[r²SCAN] amorphous gallium zinc oxide with an atomic Ga:Zn ratio of 1:1, Ga atom (bonded to 4 O; 3.38 Å from the defect) at interstitial H (charge -1; as H on metal; nearest metals Zn at 1.7 Å, Zn at 1.8 Å, Ga at 2.5 Å, Zn at 3.1 Å and Ga at 3.3 Å) (remark: not checked against measurements; a learned potential made the glass; usually not the lowest form at this charge; without the cell's charged background, about 0.2 eV higher per unit of positive charge; with the core hole its sign may differ): initial-state Ga 1s core-level binding energy shift relative to the Ga average in the defect-free film = -0.43 eV, change in the atom's initial-state Ga 1s binding energy on introducing the defect = -0.04 eV
[r²SCAN] low-density amorphous structure of InGaZnO₄ at 5.53 grams per cubic centimetre, Ga atom (bonded to 4 O; 3.17 Å from the defect) at an O vacancy holding two H (charge 0; as two H on metals; the missing O was bonded to 2 In and 1 Zn; nearest metals In at 2.0 Å, Zn at 2.1 Å, In at 2.1 Å, Zn at 3.6 Å and Zn at 3.6 Å) (remark: not checked against measurements; a learned potential made the glass; with the core hole its sign may differ): initial-state Ga 1s core-level binding energy shift relative to the Ga average in the defect-free film = -0.28 eV, change in the atom's initial-state Ga 1s binding energy on introducing the defect = 0.03 eV
[r²SCAN] amorphous indium gallium oxide with an atomic In:Ga ratio of 1:5, Ga atom (bonded to 4 O; 2.77 Å from the defect) at interstitial H (charge +1; as a hydroxyl; nearest metals Ga at 2.5 Å, Ga at 2.5 Å, Ga at 2.7 Å, Ga at 2.8 Å and Ga at 3.1 Å) (remark: not checked against measurements; a learned potential made the glass; without the cell's charged background, about 0.2 eV higher per unit of positive charge; with the core hole its sign may differ): initial-state Ga 1s core-level binding energy shift relative to the Ga average in the defect-free film = 0.22 eV, change in the atom's initial-state Ga 1s binding energy on introducing the defect = 0.10 eV
[r²SCAN] amorphous In-Ga-Zn-O (In:Ga:Zn = 2:2:1), Ga atom (neighbours O at 1.86, 1.87, 1.89 and 1.91 Å; nearest metal Ga at 2.85 Å; 2.8 Å from the defect) at interstitial H (charge +1; as a hydroxyl; nearest metals Ga at 2.4 Å, Zn at 2.5 Å, Ga at 2.5 Å, Ga at 2.8 Å and In at 2.9 Å) (remark: not checked against measurements; a learned potential made the glass; includes a lasting rearrangement of the glass; without the cell's charged background, about 0.2 eV higher per unit of positive charge; with the core hole its sign may differ): initial-state Ga 1s core-level binding energy shift relative to the Ga average in the defect-free film = -0.10 eV, change in the atom's initial-state Ga 1s binding energy on introducing the defect = -0.41 eV
[r²SCAN] amorphous In-Ga-Zn-O (In:Ga:Zn = 1:2:1), Ga atom (bonded to 4 O; 3.74 Å from the defect) at interstitial H (charge -1; as H on metal; nearest metals Zn at 1.6 Å, Ga at 1.8 Å, In at 3.1 Å, Ga at 3.2 Å and Ga at 3.2 Å) (remark: not checked against measurements; a learned potential made the glass; usually not the lowest form at this charge; without the cell's charged background, about 0.2 eV higher per unit of positive charge; with the core hole its sign may differ): initial-state Ga 1s core-level binding energy shift relative to the Ga average in the defect-free film = 0.13 eV, change in the atom's initial-state Ga 1s binding energy on introducing the defect = 0.08 eV
[r²SCAN] amorphous gallium zinc oxide with an atomic Ga:Zn ratio of 5:1, Ga atom (bonded to 4 O; 3.66 Å from the defect) at an O vacancy (charge 0; the missing O was bonded to 3 Ga; nearest metals Ga at 1.6 Å, Ga at 1.6 Å, Ga at 2.3 Å, Ga at 3.3 Å and Ga at 3.7 Å) (remark: not checked against measurements; a learned potential made the glass; with the core hole its sign may differ): initial-state Ga 1s core-level binding energy shift relative to the Ga average in the defect-free film = 0.37 eV, change in the atom's initial-state Ga 1s binding energy on introducing the defect = 0.07 eV
[r²SCAN] amorphous In-Ga-Zn-O (In:Ga:Zn = 2:1:1), Ga atom (neighbours O at 1.78, 1.84 and 1.89 Å; H at 1.71 Å; nearest metal Zn at 2.98 Å; 1.71 Å from the defect) at an O vacancy holding one H (charge -1; as H on metal; the missing O was bonded to 1 In and 2 Ga; nearest metals Ga at 1.9 Å, In at 2.0 Å, Ga at 2.7 Å, Zn at 3.1 Å and Zn at 3.3 Å) (remark: not checked against measurements; a learned potential made the glass; it may ionize in a larger cell; metals trap two of the electrons, and in HSE06 such forms are almost never as stable as charge +1; without the cell's charged background, about 0.2 eV higher per unit of positive charge; with the core hole its sign may differ): initial-state Ga 1s core-level binding energy shift relative to the Ga average in the defect-free film = 0.43 eV, change in the atom's initial-state Ga 1s binding energy on introducing the defect = 0.41 eV
[r²SCAN] amorphous In-Ga-Zn oxide (In:Ga:Zn = 10:1:1), Ga atom (bonded to 4 O; to 5 O without the defect; 2.37 Å from the defect) at an O vacancy holding one H (charge +1; as H on metal; the missing O was bonded to 2 In, 1 Ga and 1 Zn; nearest metals In at 2.1 Å, Zn at 2.2 Å, In at 2.2 Å, Ga at 2.4 Å and In at 3.6 Å) (remark: not checked against measurements; a learned potential made the glass; without the cell's charged background, about 0.2 eV higher per unit of positive charge; with the core hole its sign may differ): initial-state Ga 1s core-level binding energy shift relative to the Ga average in the defect-free film = 0.19 eV, change in the atom's initial-state Ga 1s binding energy on introducing the defect = 0.31 eV
[r²SCAN] amorphous In-Ga oxide (In:Ga = 1:1), Ga atom (bonded to 5 O; 3.23 Å from the defect) at an O vacancy holding one H (charge -1; as H on metal; the missing O was bonded to 1 In and 2 Ga; nearest metals Ga at 1.9 Å, Ga at 2.0 Å, In at 2.2 Å, In at 3.1 Å and Ga at 3.2 Å) (remark: not checked against measurements; a learned potential made the glass; it may ionize in a larger cell; metals trap two of the electrons, and in HSE06 such forms are almost never as stable as charge +1; without the cell's charged background, about 0.2 eV higher per unit of positive charge; with the core hole its sign may differ): initial-state Ga 1s core-level binding energy shift relative to the Ga average in the defect-free film = 0.14 eV, change in the atom's initial-state Ga 1s binding energy on introducing the defect = 0.00 eV
[r²SCAN] amorphous Ga2O3, Ga atom (bonded to 5 O; 2.99 Å from the defect) at interstitial H (charge -1; as a hydroxyl; nearest metals Ga at 2.2 Å, Ga at 2.7 Å, Ga at 3.0 Å, Ga at 3.2 Å and Ga at 3.3 Å) (remark: not checked against measurements; a learned potential made the glass; metals trap two of the electrons, and in HSE06 such forms are almost never as stable as charge +1; includes a lasting rearrangement of the glass; without the cell's charged background, about 0.2 eV higher per unit of positive charge; with the core hole its sign may differ): initial-state Ga 1s core-level binding energy shift relative to the Ga average in the defect-free film = -0.42 eV, change in the atom's initial-state Ga 1s binding energy on introducing the defect = -0.53 eV